bare Mo(110), full inhibitor layer of pinacolborane (bound by HBpin → BC6H12O2* + ½ H2), 1.54 nm² cell, 2.6 molecules per nm² | r²SCAN+rVV10 | mean Q_Bader of a molecule's largest adsorbed fragment: -0.60 e